Computed values

Within r2SCAN+rVV10, a cobalt-for-indium substitution in indium antimonide is found to have a shortest Co–Sb separation, defect charge -1 of 2.56 angstrom and a displacement of Co from the lattice site in charge state -1 of 0.10 angstrom.